{"formula": "TiN (100), bare", "case": "WOCl4 adsorbed on a full inhibitor layer of aniline (bound by aniline → C6H6N* + ½ H2; 4.5 per nm²), 1.78 nm² cell", "xc": "r2SCAN+rVV10", "remark": "the adsorbed precursor is ionized, so this holds only at about one per cell", "shortest tungsten–hydrogen distance, from the molecule to an inhibitor [Å]": 3.14, "vertical position of the precursor's W atom relative to the topmost non-hydrogen atom of the unperturbed layer, positive above [Å]": 2.7, "Bader charge of the adsorbate [e]": -0.58}